Crystal	Symmetry	Case	Method	Remark	Result
Sc4SnC2Sb	P-6m2	neutral Sb vacancy, 32-atom cell, from the pure elements	DFT (PBEsol)	-	formation energy 1.75 eV
NaLiTe	#62	(100) facet, 11.4 Å thick	r2SCAN meta-GGA	-	surface energy 0.62 J/m2
In<sub>7</sub>P<sub>5</sub>As<sub>2</sub>	#119	Pb<sub>In</sub> center (site 2 of 4), 1 of 14 replaced	r2SCAN meta-GGA	doubtful	substitution energy 1.44 eV
Ni3B	I-4	(100) surface, 8.3 Å film	SevenNet-0 (machine-learned potential)	-	surface energy 1.98 J/m2
BeAl<sub>2</sub>SiN<sub>4</sub>	#121	Hg<sub>Al</sub> center, 1 of 16 replaced	DFT (PBEsol)	-	substitution energy 7.31 eV
Rb2NaHgF6	Fm-3m	Cd substituting for Hg, 1 in 4	DFT-LDA	doubtful: the cells may differ in a second way, such as a distortion that only some of them made, so their differences needn't come from the stated change	density of states within about 0.4 eV of the Fermi level 0.492 states/eV per atom
HfPt2Se4Te2	P1	-	rev-vdW-DF2	-	density of states within about 0.4 eV of the Fermi level 0.304 states/eV per atom
Lu<sub>2</sub>AlNbO<sub>7</sub>	#8	neutral V<sub>O</sub> center (site 3 of 5), relative to the pure elements, supercell of 33 atoms	HSE06 hybrid DFT	-	formation energy 6.22 eV
tetragonal cerium palladium germanide CePd2Ge2	I4/mmm, tetragonal	neutral Vac_Ge, 25-atom simulation cell	DFT (PBEsol)	-	mean outward shift of the defect site's first shell of neighbours -0.150 Å; largest shift of a host atom 0.171 Å
La<sub>5</sub>AuSn<sub>2</sub>	#55	(100) facet, 12.1 Å thick	r2SCAN+SOC	-	work function 2.38 eV
Al<sub>3</sub>B<sub>2</sub>As<sub>5</sub>	#119	(100) facet, 7.4 Å thick	DFT (PBEsol)	-	ionization potential 4.72 eV
Nb5V3C3N5	P3m1	-	r2SCAN+D3(BJ)-ATM	-	density of states within about 0.4 eV of the Fermi level 0.490 states/eV per atom
Fe3B4	Immm	-	DFT (PBEsol)	without LO-TO splitting	highest zone-center phonon 915 cm-1
KHBr<sub>2</sub>	#194	(11-20) facet, 7.7 Å thick	r2SCAN+rVV10	-	ionization potential 6.44 eV
BaAgSi	#71	(100) facet, 8.9 Å thick	DFT (PBEsol)	-	surface energy 0.81 J/m2
Ba<sub>3</sub>Al<sub>2</sub>Sn<sub>2</sub>	#71	(100) facet, 9.1 Å thick	HSE06 hybrid DFT	-	theoretical band gap 0.00 eV
ScHfAu<sub>4</sub>	-	(010)-oriented slab, thickness ≈ 9 Å, indexed as {100} in the underlying tetragonal cell	DFT (PBEsol)	-	work function 4.16 eV
Ga<sub>4</sub>PAsSb<sub>2</sub>	#25	neutral Ga<sub>P</sub> center, 32-atom host supercell	r2SCAN meta-GGA	-	mean outward shift of the defect site's first shell of neighbours 0.053 Å; largest shift of a host atom 0.161 Å
L21 MnCu<sub>2</sub>In	-	(110) facet, 8.6 Å thick	r2SCAN meta-GGA	-	surface energy 1.17 J/m2
NaFeGe2O6	C2/c	(001) surface, 10.5 Å film	r2SCAN meta-GGA	not the ground state	ionization potential 6.61 eV
La<sub>2</sub>Rh<sub>2</sub>Pd	#71	-	DFT (PBEsol)	without LO-TO splitting	highest zone-center phonon 198 cm-1
HfTaS2Se2	P2/m, monoclinic	-	HSE06+D3(BJ)	-	density of states within about 0.4 eV of the Fermi level 0.280 states/eV per atom
Ca<sub>4</sub>Pt<sub>3</sub>Ag	#166	(10-10) facet, 5.7 Å thick	MACE-MPA-0 (machine-learned potential)	doubtful: the cells may differ in a second way, such as a distortion that only some of them made, so their differences needn't come from the stated change	surface energy 0.73 J/m2
SrCa5Zn6	C2/m	neutral Zn vacancy (next to 7 Ca, 1 Sr and 6 Zn), 36-atom cell	GAM	-	density of states within about 0.4 eV of the Fermi level 0.715 states/eV per atom